Calculated properties

[r2SCAN ΔSCF on r2SCAN+rVV10 geometries] hydroxylated α-Al2O3(0001), with 15.3 bridging OH per nm², C atom (in C10H14IrO4; bonded to O and 2 C; C-O 1.25 Å, C-C 1.42 to 1.52 Å; one of 2 alike) of the adsorbed product of the step O-H* + Ir(acac)3 → O-Ir(acac)2* + Hacac, coverage 0.73 per nm² (remark: not checked against measurements; the product may have lower forms): core-level C 1s binding-energy shift (relative to C bonded to O and 2 C in gaseous Ir(acac)3) = -1.36 eV, initial-state part of the C 1s shift (relative to C bonded to O and 2 C in gaseous Ir(acac)3) = -0.95 eV, final-state (screening) part of the C 1s shift (relative to C bonded to O and 2 C in gaseous Ir(acac)3) = -0.41 eV
[r2SCAN+rVV10] dehydroxylated α-quartz SiO2(0001) with a siloxane-bridge termination, gain peak (mostly the symmetric C-H stretch of CH3 bonded to N) in the infrared difference spectrum (after less before, reacting groups only, field normal to the surface, 20 cm-1 line width) of the step SiMe3(NMe2) → SiMe3* + NMe2*, cell covering 1.4 square nanometres (remark: not checked against measurements; the product may have lower forms): infrared intensity per cell of a single line as high as the gain peak = 43 km/mol
[binary-encounter-Bethe (BEB) theory on Hartree-Fock orbitals with an ωB97M-V threshold] gaseous ZnH(NiPr2), name: (diisopropylamido)hydridozinc (remark: this method missed its lab check): peak electron-impact TICS = 21.1 Å²
[HSE06 on r2SCAN geometries] amorphous 2:1:2 indium-gallium-zinc oxide, Ga atom (bonded to 4 O at 1.79 to 1.94 Å), defect-free, melt-quenched sample 7 (remark: such values missed their lab check; a learned potential made the glass): nuclear quadrupole coupling constant C_Q of ⁷¹Ga = 34.0 MHz
[rev-vdW-DF2 on r2SCAN+rVV10 geometries] amorphous Si4O5N2 network, reaction Si-O + HCl → Si-Cl + H-O of one molecule with one Si-O bond, single typical site: bond length 1.61 Å, Si under attack with 2 O and 2 N neighbors, departing O with 2 Si neighbors and a bond angle of 167° (remark: the same calculation in r2SCAN+rVV10 missed its lab check on reaction energies; a learned potential made the glass): overall reaction energy from the free gas molecule and guest-free glass to the product (negative if downhill) = 1.16 eV
[B2GP-PLYP-D3(BJ)//ωB97X-D3(BJ)] gas-phase ion-pair formation e⁻ + SiCl2(SMe) → SiCl2⁻ + SMe⁺ (rearranged) + e⁻ (remark: not checked against measurements): thermodynamic threshold energy at 0 K = 8.69 eV
[r2SCAN+rVV10//rev-vdW-DF2] IrF6 adsorbed on Ir(211) precovered with 7.3 CO per nm², 1.09 nm² cell (remark: the same calculation in rev-vdW-DF2 missed its lab check on clean surfaces; the layer has a lower arrangement that the search missed): adsorption energy E_ads (negative = bound) = -3.17 eV
[rev-vdW-DF2] Si2H6 on Si-terminated IrSi(011) (cell axes b < a < c) pre-covered with 5.1 F/nm², 1.57 nm² of surface per periodic cell (remark: an adsorbed state may be short-lived; it may split as it lands): q_Bader(ads) = 0.27 e, adsorption-induced work function change = -0.66 eV, highest harmonic wavenumber of the adsorbate = 2213 cm⁻¹
[RPBE//rev-vdW-DF2] N2 adsorbed on Al-terminated Ni2Al3(10-11) (remark: the same calculation in rev-vdW-DF2 missed its lab check on binding energies): harmonic Gibbs free energy of adsorption at 10 Pa and 200 °C = 0.81 eV, harmonic Gibbs free energy of adsorption at 10 Pa and 300 °C = 1.06 eV, harmonic Gibbs free energy of adsorption at 10 Pa and 400 °C = 1.31 eV
[HSE06 on r2SCAN geometries] amorphous gallium-zinc oxide (5:1 Ga:Zn), Ga atom (bonded to 5 O; to 4 O without the defect; 2.71 Å from the defect) at interstitial H (charge -1; as a hydroxyl; nearest metals Zn at 2.3 Å, Ga at 2.3 Å, Ga at 2.4 Å, Ga at 2.7 Å and Ga at 3.0 Å) (remark: such values missed their lab check; a learned potential made the glass; metals trap two of the electrons; includes a lasting rearrangement of the glass): nuclear quadrupole coupling constant C_Q of ⁷¹Ga = -22.5 MHz
[DD-r2SCAN] ferroelectric orthorhombic hafnium oxide, substitutional W impurity at the Hf site, spin state with total moment 0 μB for defect charge -4 and 1 μB for defect charge -5 (remark: one charge is never the lowest (negative U); an unsure charge correction; such values missed their lab check): vertical optical transition energy for electron ionization at q = -5 = 1.70 eV, Eem for hole capture at q = -5 (vertical, if radiative) = 5.18 eV
[HSE06] interstitial H near the interface of ZrO2/SiO2 on Si(001), 0.4 Å into the amorphous ZrO2 from interface 2, the first interface of SiO2 with ZrO2, bonded to 1 O at charge +1, bonded to 2 Zr at charge -1 (remark: one site in one model; the H stays a proton, with its electrons on the stack's own atoms): total spin magnetic moment (q = 0) = 1 μB, nearest-neighbour distance of the H atom (H–O), q = 0 = 0.975 angstrom, IAO partial charge on H (charge state 0) = 0.39 e, Hirshfeld spin population of the most spin-polarized atom, Zr, charge state 0 = 0.37 μB
[r2SCAN+rVV10] bare Au(111), etch step HCl(g) → Cl (on 3 Au) + H (on 1 Au) (HCl breaking its H-Cl bond), 1.16 nm² cell (remark: not checked against measurements): activation energy Ea, referenced to the adsorbed state = 0.56 eV, apparent activation barrier relative to the separated reactants = 0.30 eV, activation barrier in the reverse direction = 0.39 eV, overall activation barrier (maximum energy increase from any state to a subsequent one) = 0.56 eV
[PBEsol on r2SCAN+rVV10 geometries] short-circuited TiC(111)/Pca2_1-Hf0.5Zr0.5O2(001)/TiC(111) heterostructure with each electrode terminated by its Ti plane, 8-cation-layer ordered-alloy film, NaCl-type TiC coherently strained to it, single domain, atomically abrupt interfaces, cubic fluorite as the polarization reference (remark: the same calculation in r2SCAN+rVV10 missed its lab check; includes any change in the interface's bonding): electron barrier with polarization pointing away from the electrode minus that with it pointing toward the electrode = 0.42 eV
[optB88-vdW//rev-vdW-DF2] reaction Mo(PhEt)2* → Mo(PhEt)* + PhEt* on Mo(111), PhEt: ethylbenzene (remark: the same calculation in rev-vdW-DF2 missed its lab check): transition-state energy relative to the gas-phase reactant = -2.50 eV
[r2SCAN] Sn at the fcc Rh Σ7 (321)[-111] symmetric tilt GB, Rh substitutional site, 3.4 Å off the boundary plane, 1 solute/0.81 nm² (remark: this method missed its lab check): segregation energy relative to a substitutional site in bulk Rh (negative = favorable segregation) = -0.09 eV
[r2SCAN] Ir atom dissolved interstitially in amorphous HfAl2O5, net charge +2, Fermi energy at midgap, cell average over ground-state sites (remark: not checked against measurements; a learned potential made the glass; the glass settled further in some cells): solution energy relative to bulk Ir = 3.39 eV, solution energy relative to a free Ir atom = -3.72 eV
[r2SCAN] ZnO in P63mc, wurtzite structure, in tension along [2-1-13], other stresses relaxed: ε_trans (⊥ load, ⊥ [01-10]) at ε_axial = +20.6% = -16.6 %
[LAK on r2SCAN geometries] amorphous InGaZnO4, O atom (bonded to 2 In and 1 Ga; 3.67 Å from the defect) at interstitial H (charge -1; as a hydroxyl; nearest metals Ga at 2.6 Å, Ga at 2.7 Å, In at 2.9 Å, Ga at 3.0 Å and Ga at 3.4 Å) (remark: such values missed their lab check; a learned potential made the glass; metals trap two of the electrons, and in HSE06 such forms are almost never as stable as charge +1; includes a lasting rearrangement of the glass): ¹⁷O NMR quadrupolar coupling parameter C_Q = 4.68 MHz
[rev-vdW-DF2] Zr(C2H5)I3 adsorbed on Al-terminated D023-ZrAl3(110) (remark: this method missed its lab check): formation energy relative to Zr(s), CH4(g), HI(g) and H2(g) = -5.10 eV
[HISS] rock salt magnesium oxide, vacant O site, spin state with total moment 1 μB for defect charge +1 and 0 μB for defect charge 0 (remark: such values missed their lab check): vertical luminescence energy for conduction-band electron capture, initial defect charge +1 = 2.02 eV, vertical optical transition energy for electron ionization at q = 0 = 4.59 eV, Eem for hole capture at q = 0 (vertical, if radiative) = 3.22 eV, vertical optical transition energy for hole ionization at q = +1 = 5.79 eV
[r2SCAN+rVV10] otherwise H-covered Si(110), band of the Si-H stretch of SiH bonded to three Si (4 modes per cell) beside the reacting site before the step BCl3(g) → BCl2* + Cl* (at two bonded surface atoms (bare Si and bare Si)), 1.3 nm² cell: bond length averaged over the stretching bonds = 1.495 angstrom, Cartesian harmonic force constant k coupling the two atoms along their bond = 15.8 eV/Å²
[HSE06] monoclinic zirconia, substitutional Cl impurity at the O site complexed with a substitutional F impurity at the O site, charge +1, spin 1/2, on the O site with 3 Zr at a mean 2.09 Å and the O site with 3 Zr at a mean 2.09 Å, about C1 symmetry, nucleus: Zr with 5 O at 2.11 to 2.21 Å, 1 F at 2.30 Å and 1 Cl at 2.45 Å, with the most spin: atomic spin population (Voronoi partitioning) = 0.472 electrons, net s-electron spin within the atom's projector augmented-wave sphere = 0.038 electrons, p-orbital spin population in the atom's PAW sphere = -0.001 electrons, atomic d spin population ρd (PAW sphere) = 0.358 electrons, f-orbital spin population in the atom's PAW sphere = 0.001 electrons
[ωB97X-D3(BJ)] gas-phase reaction of Cp2MoH2 with TiCl4 to give Cp2Mo(H)Cl and TiHCl3: reacting Mo-H bond length in reactant 1 = 1.67 angstrom, Mo–H Mayer bond order in the first reactant (reacting bond) = 0.84, Hirshfeld partial charge on the Mo atom of the first reactant = 0.35 e, reacting Ti-Cl bond distance in reactant 2 = 2.16 angstrom, Mayer bond order of the reacting Ti-Cl bond in the second reactant = 1.20, Hirshfeld atomic charge q(Ti) in the second reactant = 0.42 e